Simulation summary

compound	symmetry	theory	theoretical Eg [eV]
BaCdS2O8	C2, no. 5	an optimally tuned hybrid with spin-orbit coupling	8.63